Task: estimate the PET-MAD (a learned potential) result for boron diffusing across Si³⁺–O–Si⁴⁺ bridge 2 (∠Si–O–Si = 117°) in amorphous SiO2 containing an oxygen vacancy and strained by +0.2%.
Answer: energy difference for the hop (final minus initial) 0.440 eV and migration barrier Em 0.97 eV

Task: estimate the PET-MAD (a learned potential) result for an elementary phosphorus diffusion step from O to O past Si⁴⁺ at the interface of SiO2 with (111)-oriented silicon (structural model A, site 38, Si-O-Si bridges of 162° and 130°).
Answer: energy difference for the hop (final minus initial) 0.395 eV and migration barrier Em 1.36 eV

Q: What does PET-MAD (a learned potential) give for C hopping along O-Si⁴⁺-O at a Si(001)/SiO2 interface, model A (around 32: Si-O-Si 167° and 165°)?
A: The energy difference for the hop (final minus initial) is 0.464 eV and the migration barrier Em is 2.32 eV.

Q: What does PET-MAD (a learned potential) give for Ge hopping along Si¹⁺-O-Si²⁺ at a Si(110)/SiO2 interface, model A (across 10: Si-O-Si 139°) at +4.2% strain?
A: The energy difference for the hop (final minus initial) is 0.367 eV and the migration barrier Em is 1.55 eV.

Q: What does HSE06 give for the P diffusion hop via O-Ge-O, with Ge on the Si⁴⁺ site, in SiO2/Si(001) interface model A (around site 28, ∠Si-O-Si = 148° and 148°)?
A: The energy difference for the hop (final minus initial) is 0.03 eV and the migration barrier Em is 1.62 eV.

Task: estimate the HSE06 (CP2K, on relaxed structures, arrangements: 3, test path: True) result for the Si³⁺–O–Si⁴⁺ migration path of Zn across site 1 (Si(001)/SiO2 interface, model B, θ(Si–O–Si) = 123°) at a strain of +1.4%.
Answer: energy difference for the hop (final minus initial) -0.447 eV and migration barrier Em 0.807 eV

Task: estimate the r²SCAN (VASP, relaxed) result for S hopping in a-SiO2 (path Al–O–Si⁴⁺, Al replacing Si⁴⁺, model B, across 2, θ(Si–O–Si) = 117°).
Answer: energy difference for the hop (final minus initial) 0.0934 eV and migration barrier Em 0.479 eV

Task: estimate the HSE06 (CP2K, on relaxed structures, mesh: 1) result for N hopping along Si¹⁺-B(for O)-As(for Si³⁺) at a Si(001)/SiO2 interface, model B (across 31: Si-O-Si 167°) at +8.5% strain with charge +1.
Answer: energy difference for the hop (final minus initial) -0.169 eV and migration barrier Em 2.60 eV

Task: estimate the PET-MAD (a learned potential) result for the elementary arsenic diffusion step along Si⁰–Si³⁺–O in structure A of the (110)-oriented Si–SiO2 interface (-1 charge state, entry 1 with Si–Si = 2.33 Å and Si–O–Si = 125°).
Answer: energy difference for the hop (final minus initial) 0.132 eV and migration barrier Em 0.627 eV

Q: What does PET-MAD (a learned potential) give for the boron atom moving along Si(III)-Ge-O, where germanium takes the place of one Si(III), in SiO2 glass with a single oxygen vacancy (entry no. 6, Si-Si bond length of 2.32 Å and Si-O-Si bond angle of 155 degrees) under an applied strain of -1.0%?
A: The energy difference for the hop (final minus initial) is -0.726 eV and the migration barrier Em is 1.31 eV.

Task: estimate the PET-MAD (a learned potential) result for oxygen diffusion via O–Si⁴⁺–SiH2 with SiH2 substituted for O in model D of the Si(110)/SiO2 interface (around-type hop 16, ∠Si–O–Si = 129° and 152°).
Answer: energy difference for the hop (final minus initial) -5.28 eV and migration barrier Em 0.482 eV

Q: What does PET-MAD (a learned potential) give for N hopping along Si⁴⁺-O-Si⁴⁺ in amorphous SiO2, model A (across 1: Si-O-Si 119°)?
A: The energy difference for the hop (final minus initial) is 0.0618 eV and the migration barrier Em is 0.662 eV.

Q: What does HSE06 (CP2K, on relaxed structures) give for Li migration in the +1 charge state along O-Si⁴⁺-O at the Si(001)/SiO2 interface (model B, around site 30, Si-O-Si angles 153° and 157°)?
A: The energy difference for the hop (final minus initial) is -0.152 eV and the migration barrier Em is 0.255 eV.

Q: What does PET-MAD (a learned potential) give for O migration along the Si⁰–Si²⁺–O path at the Si(001)/SiO2 interface under +5.2% strain (model B, entry 32, Si–Si bond length 2.38 Å, Si–O–Si bond angle 143°)?
A: The energy difference for the hop (final minus initial) is 5.10 eV and the migration barrier Em is 5.10 eV.

Task: estimate the r²SCAN (CP2K, on a learned potential's structure, spin orbit: False) result for Ga hopping along Ge(for Si²⁺)-O-Si²⁺ at a Si(001)/SiO2 interface, model B (across 13: Si-O-Si 143°).
Answer: energy difference for the hop (final minus initial) 0.921 eV and migration barrier Em 1.01 eV

Q: What does HSE06 give for the interfacial S diffusion step in Si(001)/SiO2 (model B, entry 30, path Si⁰→Si²⁺→O, r(Si-Si) = 2.37 Å, θ(Si-O-Si) = 143°, strain = +1.0%)?
A: The energy difference for the hop (final minus initial) is 2.25 eV and the migration barrier Em is 3.73 eV.

Task: estimate the PET-MAD (a learned potential) result for Ge hopping along Si¹⁺-O-C(for Si²⁺) at a Si(110)/SiO2 interface, model A (across 10: Si-O-Si 139°).
Answer: energy difference for the hop (final minus initial) -1.46 eV and migration barrier Em 1.20 eV

Task: estimate the PET-MAD (a learned potential) result for an atom of beryllium migrating along Si(0)–Si(II)–O at the model A (001) Si–SiO2 interface (entry 4, 2.37 Å Si–Si bond, 126° Si–O–Si angle).
Answer: energy difference for the hop (final minus initial) -1.54 eV and migration barrier Em 0.419 eV

Q: What does PET-MAD (a learned potential) give for the Sb hop in a-SiO2 structure C (Si⁴⁺–O–Si⁴⁺ path across site 20, θ(Si–O–Si) = 131°)?
A: The energy difference for the hop (final minus initial) is 1.07 eV and the migration barrier Em is 1.42 eV.

Q: What does PET-MAD (a learned potential) give for S diffusion in a-SiO2 via the O-Si⁴⁺-NH pathway (NH on the O site, model E, around 72: ∠Si-O-Si = 129°, 133°)?
A: The energy difference for the hop (final minus initial) is -0.460 eV and the migration barrier Em is 1.36 eV.

Q: What does PET-MAD (a learned potential) give for Si hopping along C(for Si³⁺)-O-Si⁴⁺ at a Si(001)/SiO2 interface, model A (across 28: Si-O-Si 167°)?
A: The energy difference for the hop (final minus initial) is 4.88 eV and the migration barrier Em is 5.60 eV.

Q: What does PET-MAD (a learned potential) give for O hopping along CH2(for O)-Si⁴⁺-O at a Si(001)/SiO2 interface, model B (around 15: Si-O-Si 143° and 135°) at -1.5% strain with charge +1?
A: The energy difference for the hop (final minus initial) is 4.28 eV and the migration barrier Em is 4.28 eV.

Q: What does PET-MAD (a learned potential) give for Si hopping along Ge(for Si³⁺)-O-Si³⁺ at a Si(110)/SiO2 interface, model D (across 14: Si-O-Si 139°) at -3.0% strain?
A: The energy difference for the hop (final minus initial) is 5.10 eV and the migration barrier Em is 5.11 eV.

Task: estimate the PET-MAD (a learned potential) result for the Si diffusion step along Si⁰–Si³⁺–O in SiO2/Si(001) interface model A (entry 1, d(Si–Si) = 2.39 Å, ∠Si–O–Si = 118°) at strain ε = +2.7%.
Answer: energy difference for the hop (final minus initial) 1.37 eV and migration barrier Em 1.37 eV